We ran r2SCAN on SiGe (F-43m) with N on 6.25% of the Si sites (1.5×10²¹ cm⁻³) (ordered alloy, periodic array of neutral dopants, at the undoped r2SCAN lattice, site symmetry -43m) (remark: not checked against measurements) and found that its mean bond distance between the nitrogen atom and its first neighbours is 2.139 Å, its displacement Δr of N relative to the host lattice site is 0.00 Å and its average first-shell distance around the replaced atom in the undoped lattice is 2.402 Å.
When N-substituted Si₃Ge (P-4m2, 2.08% of Si atoms replaced, dopant density 7.5×10²⁰ cm⁻³) (ordered alloy, periodic array of neutral dopants, site beside 4 Si, at the undoped r2SCAN lattice, site symmetry m) is calculated with r2SCAN (remark: not checked against measurements), the mean bond distance between the nitrogen atom and its first neighbours is 2.177 Å, the distance from N to its closest neighboring atom is 1.840 Å, the d_max(N–NN) is 3.168 Å, the displacement Δr of N relative to the host lattice site is 0.61 Å, the total magnetic moment per dopant is 1 μ_B and the average first-shell distance around the replaced atom in the undoped lattice is 2.362 Å.